Calculated properties

DFT-PBEsol predicts that Pca2₁ Hf0.5Zr0.5O2 with an uncompensated oxygen-vacancy concentration of 3.12% of the O sublattice ((001) film at +2% biaxial strain, one quasi-random Hf16Zr16O62 cell) (remark: not checked against measurements) has a lattice constant a of 5.343 Å, a unit-cell parameter b of 5.136 Å and a lattice constant c of 4.972 Å. r2SCAN+rVV10 predicts that rocksalt-structured Ga0.75Sc0.25N with substitutional La at a cation fraction of 4.17% (stress-free, one quasi-random Ga34Sc12La2N48 cell) (remark: not checked against measurements) has a lattice constant a of 4.425 Å. DFT-PBEsol predicts that (Mg, Hf)-codoped w-GaN with Mg on 8.33% and Hf on 8.33% of cation sites ((0001) film at 0% biaxial strain, one quasi-random Ga40Mg4Hf4N48 cell) (remark: not checked against measurements) has a lattice constant a of 3.233 Å and a lattice constant c of 5.200 Å. DFT-PBEsol gives the perovskite modification of SrSnO3 ((001) film at -3% biaxial strain, space group I4/mcm, pseudocubic axes a ≤ b) (remark: not checked against measurements; its symmetry isn't settled) an a of 3.923 Å, a b lattice parameter of 3.923 Å, a lattice parameter c of 4.180 Å, a volume per f.u. of 64.33 Å³ and an average inter-octahedral bond angle at the shared anions of 161.1 deg. DFT-PBEsol gives Pca2₁ Hf0.25Zr0.75O2 with an uncompensated oxygen-vacancy concentration of 3.12% of the O sublattice (stress-free, one quasi-random Zr24Hf8O62 cell) (remark: not checked against measurements) a lattice constant a of 5.247 Å, a unit-cell parameter b of 5.044 Å and a lattice constant c of 5.044 Å. RPBE gives ZrSi2-type LuGe2 an a of 4.0576 Å, a b-axis lattice constant of 15.785 Å and a lattice parameter c of 3.9185 Å. r2SCAN+rVV10 predicts that Ga-substituted Zn0.67Mg0.33O in the zinc blende structure, 12.5% of cation sites, charge-balanced by empty cation sites (6.25% of cation sites) (stress-free, one quasi-random Zn23Mg16Ga6O48 cell) (remark: not checked against measurements) has a lattice constant a of 4.537 Å. r2SCAN+rVV10 gives layered hexagonal (held flat) Al0.75Sc0.25N with Ga on 16.7% of the cation sites (clamped to the wurtzite phase's (0001) plane at +2% biaxial strain, one quasi-random Al28Sc12Ga8N48 cell) (remark: not checked against measurements) a lattice constant a of 3.292 Å and a lattice constant c of 4.458 Å. DFT (r2SCAN) gives wurtzite GaN doped with 41.7% Sc on the cation sites, with the dopants aligned in continuous columns along the c axis (stress-free, Ga28Sc20N48 cell) a lattice constant a of 3.340 Å and a lattice constant c of 5.184 Å. DFT (LDA) gives anatase TiO2:Zn,H (1 Zn replacing Ti, 2 interstitial H, 8-formula-unit cell) (lowest arrangement found, stress-free, space group P1, the ideal anatase cell's axes a ≤ b) (remark: not checked against measurements) an a of 3.722 Å, a b lattice parameter of 3.723 Å, a lattice parameter c of 9.625 Å, a volume per f.u. of 33.34 Å³ and a maximum deviation from 90° of the angles between lattice vectors of 0.3 deg. DFT-PBEsol gives Zn-Si codoped zincblende Al0.75Sc0.25N with 2.08% and 2.08% of the cations replaced, respectively (stress-free, one quasi-random Al34Sc12SiZnN48 cell) (remark: not checked against measurements) a lattice constant a of 4.493 Å. DFT (LDA) gives anatase TiO2 with 2 Zn for Ti and 4 Ta for Ti in 12 formula units (lowest arrangement found, stress-free, space group P-1, the ideal anatase cell's axes a ≤ b) (remark: not checked against measurements) an a of 3.773 Å, a b lattice parameter of 3.774 Å, a lattice parameter c of 9.887 Å, a volume per f.u. of 35.20 Å³ and a maximum deviation from 90° of the angles between lattice vectors of 0.2 deg.